Computed values

Within HSE06 hybrid DFT, the (11-20) surface of RbBrF2 in R-3m (4.6 Å film) is found to have an ionization potential of 7.46 eV. Within DFT (PBEsol), a (11-20)-oriented surface of rhombohedral ScIn3GaN5 in R3m (film thickness 6.9 Å) is found to have an ionization potential of 4.95 eV. A (001)-oriented film of BiF2Cl (roughly 14 angstroms thick, using the ordered phase's crystallographic axes) was studied in DFT-LDA, where its ionization potential equals 8.18 eV. Within r2SCAN meta-GGA, a (100)-oriented surface of monoclinic Na4GaI5 in C2/m (film thickness 6.6 Å) is found to have an ionization potential of 5.15 eV. Within HSE06 hybrid DFT, a (11-20)-oriented surface of trigonal AcScTeO6 in P312 (film thickness 5.4 Å) is found to have an ionization potential of 7.60 eV. Within r2SCAN meta-GGA, the (100) surface of Cs3AuGe4 in Pmmn (10.7 Å film) is found to have an ionization potential of 2.51 eV. The (001) surface of La2GaN3 in C2/c (5.9 Å film) was studied in MS-B86bl, where its ionization potential equals 3.56 eV. Within r²SCAN+D3(BJ)-ATM, a 2D form of monoclinic GeAsSe in C2/m (3 monolayers) is found to have an ionization potential of 4.96 eV. Within r²SCAN+D3(BJ), a 2D form of trigonal Hf3S5Te in P31m (4 monolayers) (remark: doubtful) is found to have an ionization potential of 6.00 eV. Within r²SCAN+D3(BJ)-ATM, a 2D form of monoclinic Sn4PtS8Se2 in Cm (1-layer) is found to have an ionization potential of 6.44 eV. Within HSE06 hybrid DFT, a (010)-oriented surface of monoclinic Sn2GeSi in P21/m (6.4-Å-thick slab passivated with hydrogen) is found to have an ionization potential of 5.04 eV. A (001)-oriented surface of tetragonal NdAsO4 in I41/a (film thickness 5.7 Å) was studied in N12-SX, where its ionization potential equals 7.20 eV. A 2D form of Mn2CoO6 was studied in HISS, where its ionization potential equals 10.30 eV. Within r²SCAN+rVV10, the (010) surface of Co2P2O7 in P21/c (9.7 Å film) (remark: not the ground state) is found to have an ionization potential of 6.28 eV. Within r²SCAN+D3(BJ), a (110)-oriented surface of tetragonal MgBeSe2 in I-42d (film thickness 10.0 Å) is found to have an ionization potential of 6.32 eV. Within PBEsol+D3(BJ), a (001)-oriented surface of orthorhombic RbAu2PSe4 in I222 (film thickness 13.1 Å) is found to have an ionization potential of 5.18 eV. A (10-10)-oriented film of Na3Ba3As2Bi (about 7 Å thick, orientation given in the ordered crystal's axes, with strontium in place of the outermost barium) was studied in HISS, where its ionization potential equals 2.82 eV. Within DFT-LDA, a (11-20)-oriented surface of rhombohedral SrPbSe2 in R-3m (film thickness 4.4 Å) is found to have an ionization potential of 4.80 eV. A (11-20)-oriented surface of rhombohedral KRhSe2 in R3m (film thickness 5.7 Å) was studied in r2SCAN meta-GGA, where its ionization potential equals 3.61 eV. The (010) surface of K2Li2HfSe4 in C2/m (6.0 Å film) was studied in r2SCAN meta-GGA, where its ionization potential equals 3.35 eV. A 2D form of monoclinic In2GaTeSe2 in Cm (1-layer) was studied in SG4 (remark: doubtful), where its ionization potential equals 5.37 eV. A (110)-oriented surface of orthorhombic Ag2GeSbS4 in Pmn21 (film thickness 10.3 Å) was studied in r2SCAN meta-GGA, where its ionization potential equals 5.10 eV. P substituting for Si in a sheet of SiC (2.78% P substitution) was studied in TASK, where its ionization potential equals 2.88 eV. Within DFT (PBEsol), the neutral Cl vacancy in a sheet of TeAsCl (36-atom simulation cell) (remark: doubtful) is found to have an ionization potential of 5.45 eV. Within HSE12s, a (10-10)-oriented surface of hexagonal SnGe in P63mc (11.2-Å-thick slab passivated with hydrogen) (remark: doubtful: this k-mesh is coarse for a metal) is found to have an ionization potential of 4.73 eV. A (100)-oriented surface of tetragonal GeTe in P4/m (film thickness 11.1 Å) was studied in DFT-LDA, where its ionization potential equals 4.77 eV. A (010)-oriented surface of orthorhombic Cd2Hg3S3Se2 in Imm2 (film thickness 6.3 Å) was studied in r²SCAN+D3(BJ)-ATM, where its ionization potential equals 5.57 eV. A (010)-oriented surface of monoclinic PbCd2SeTe2 in Cm (film thickness 11.3 Å) was studied in DFT (PBEsol), where its ionization potential equals 4.95 eV. A 2D form of Mo2SSeTe2 was studied in DFT-LDA (remark: doubtful), where its ionization potential equals 5.32 eV. Within HISS, a (010)-oriented surface of monoclinic Al5P3As2 in Cm (film thickness 5.9 Å) is found to have an ionization potential of 6.22 eV. Within r²SCAN+D3(BJ), a 2D form of Pt2S3Se (remark: doubtful) is found to have an ionization potential of 6.60 eV. A (10-10)-oriented surface of trigonal SrSn2Se3 in P-3m1 (film thickness 3.7 Å) was studied in DFT (PBEsol), where its ionization potential equals 4.65 eV.